First-principles data

H2S adsorbed on amorphous SiO2 with 2.1 OSiMe3 and 2.1 OH per nm² (coverage 0.69 per nm², intact) was studied in r²SCAN+rVV10 (remark: one small patch, and a learned potential made the glass; the surface is metastable, as it has a lower form), where its substrate deformation energy E$_{def}$,sub equals 0.02 eV, its adsorbate contribution to the deformation energy equals 0.00 eV, its interaction energy of the deformed adsorbate and surface equals -0.36 eV, its non-local van der Waals contribution to the adsorption energy equals -0.15 eV, its zero-point vibrational energy difference upon adsorption equals 0.04 eV and its largest harmonic wavenumber of the adsorbed species equals 2700 cm-1.
Within r²SCAN+rVV10, AlEt3 adsorbed on bare monoclinic ZrO2(-111) (molecularly adsorbed at 0.75 per nm²) is found to have a substrate deformation energy E$_{def}$,sub of 0.50 eV, an adsorbate contribution to the deformation energy of 0.90 eV, an interaction energy of the deformed adsorbate and surface of -4.02 eV and a non-local van der Waals contribution to the adsorption energy of -0.68 eV.
Within r²SCAN+rVV10, WCl$_{5}$-adsorbed hydroxylated α-Al$_{2}$O$_{3}$ (0001) surface, 15.3 bridging OH groups/nm² (molecularly adsorbed at 0.73 per nm²) (remark: at best metastable, as a reacted form is lower in r2SCAN+rVV10; a bond of the surface opens) is found to have a substrate deformation energy E$_{def}$,sub of 1.92 eV, an adsorbate contribution to the deformation energy of 1.10 eV, an interaction energy of the deformed adsorbate and surface of -4.31 eV, a non-local van der Waals contribution to the adsorption energy of -0.53 eV, a zero-point vibrational energy difference upon adsorption of 0.02 eV and a largest harmonic wavenumber of the adsorbed species of 382 cm-1.
acetic acid adsorbed on hydroxylated monoclinic HfO2(-111), with 2.3 terminal OH, 2.3 bridging OH and 2.3 H2O per nm² (molecularly adsorbed at 0.76 per nm²) was studied in r²SCAN+rVV10 (remark: at best metastable, as a reacted form is lower in r2SCAN+rVV10), where its substrate deformation energy E$_{def}$,sub equals 0.40 eV, its adsorbate contribution to the deformation energy equals 0.41 eV, its interaction energy of the deformed adsorbate and surface equals -2.33 eV and its non-local van der Waals contribution to the adsorption energy equals -0.30 eV.
Within r²SCAN+rVV10, HfCl4 adsorbed on Si(100)-(2×1), with one H on each dimer atom (coverage 0.85 per nm², intact) is found to have a substrate deformation energy E$_{def}$,sub of 0.03 eV, an adsorbate contribution to the deformation energy of 0.11 eV, an interaction energy of the deformed adsorbate and surface of -0.60 eV, a non-local van der Waals contribution to the adsorption energy of -0.36 eV, a zero-point vibrational energy difference upon adsorption of 0.01 eV and a largest harmonic wavenumber of the adsorbed species of 387 cm-1.
hexafluoroacetylacetone (enol) adsorbed on TiN(111), with a full layer of NH in the places of the next N (molecularly adsorbed at 1.08 per nm²) was studied in r²SCAN+rVV10 (remark: an idealized termination; a bond of the surface opens), where its substrate deformation energy E$_{def}$,sub equals 3.09 eV, its adsorbate contribution to the deformation energy equals 1.35 eV, its interaction energy of the deformed adsorbate and surface equals -5.48 eV and its non-local van der Waals contribution to the adsorption energy equals -0.44 eV.
AlHMe2 adsorbed on bare anatase TiO2(101) (molecularly adsorbed at 0.86 per nm²) was studied in r²SCAN+rVV10, where its substrate deformation energy E$_{def}$,sub equals 0.51 eV, its adsorbate contribution to the deformation energy equals 0.56 eV, its interaction energy of the deformed adsorbate and surface equals -3.06 eV and its non-local van der Waals contribution to the adsorption energy equals -0.27 eV.
Within r²SCAN+rVV10, RuCp2 adsorbed on Ge(100)-(2×1), with one H on each dimer atom (coverage 0.78 per nm², intact) is found to have a substrate deformation energy E$_{def}$,sub of 0.00 eV, an adsorbate contribution to the deformation energy of 0.00 eV, an interaction energy of the deformed adsorbate and surface of -0.55 eV and a non-local van der Waals contribution to the adsorption energy of -0.43 eV.
3-hexyne adsorbed on bare Cu(111) (molecularly adsorbed at 0.67 per nm²) was studied in r²SCAN+rVV10, where its substrate deformation energy E$_{def}$,sub equals 0.17 eV, its adsorbate contribution to the deformation energy equals 3.07 eV, its interaction energy of the deformed adsorbate and surface equals -5.21 eV and its non-local van der Waals contribution to the adsorption energy equals -0.60 eV.
Within r²SCAN+rVV10, atomic Cl adsorbed on bare diamond(100), with symmetric dimers (2×1) (coverage 0.99 per nm²) is found to have a substrate deformation energy E$_{def}$,sub of 0.76 eV, an interaction energy of the deformed adsorbate and surface of -4.18 eV, a non-local van der Waals contribution to the adsorption energy of -0.17 eV, a zero-point vibrational energy difference upon adsorption of 0.04 eV and a largest harmonic wavenumber of the adsorbed species of 343 cm-1.
(3-dimethylaminopropyl)dimethylindium adsorbed on bare wurtzite ZnO(10-10) (coverage 0.75 per nm², intact) was studied in r²SCAN+rVV10 (remark: partly dissociated, with a bond stretched by over 18%), where its substrate deformation energy E$_{def}$,sub equals 0.49 eV, its adsorbate contribution to the deformation energy equals 1.12 eV, its interaction energy of the deformed adsorbate and surface equals -4.00 eV and its non-local van der Waals contribution to the adsorption energy equals -0.76 eV.
Within r²SCAN+rVV10, SiMe2Cl2 adsorbed on bare Ir(111) (molecularly adsorbed at 0.98 per nm²) (remark: at best metastable, as a reacted form is lower in r2SCAN+rVV10) is found to have a substrate deformation energy E$_{def}$,sub of 0.04 eV, an adsorbate contribution to the deformation energy of 0.06 eV, an interaction energy of the deformed adsorbate and surface of -0.80 eV and a non-local van der Waals contribution to the adsorption energy of -0.50 eV.